[PBE0-D3(BJ)//ωB97X-D3(BJ)] the gas-phase ligand exchange HfI4 + SiH2Cl2 → HfClI3 + SiH2ClI (remark: not checked against measurements): ΔH_rxn at 298 K = 0.5 kJ/mol
[ωB97M-V//ωB97X-D3(BJ)] the gas-phase ligand exchange Cu(Me-amd) + Si2H6 → CuH + CH3NC(CH3)N(CH3)SiH2SiH3, Me-amd: N,N'-dimethylacetamidinate (remark: not checked against measurements): ΔH_rxn at 298 K = -13.9 kJ/mol, Gibbs free energy of the products relative to the reactants at 100 °C and 1 bar = -5.2 kJ/mol, Gibbs free energy of the products relative to the reactants at 200 °C and 1 bar = -2.3 kJ/mol, Gibbs free energy of the products relative to the reactants at 300 °C and 1 bar = 0.6 kJ/mol, Gibbs free energy of the products relative to the reactants at 400 °C and 1 bar = 3.5 kJ/mol
[ωB97M(2)//PBE0-D3(BJ)] the gas-phase reaction TiH(OMe)3 → Ti(OMe)2 + MeOH (remark: not checked against measurements): enthalpy of reaction at 298 K = 267.2 kJ/mol
[PW6B95-D3(BJ)//ωB97X-D3(BJ)] the gas-phase addition MoO2(acac)2 + SiH4 → MoH(O)(SiH3O)(acac)2, acac: acetylacetonate (remark: not checked against measurements): ΔH_rxn at 298 K = -15.9 kJ/mol